Crystal & Case & Method & Remark & Standard-state Gibbs free energy change (25 °C) [kJ mol⁻¹] \\
\hline
aqueous conversion of [FeCl4]⁻ (tetrahedral, sextet) to [FeCl4(H2O)]⁻ (trigonal bipyramidal, sextet) & balanced by liquid water & ωB97M-V/SMD//B3LYP-D4 with no outer waters & not checked against measurements & 24.3 \\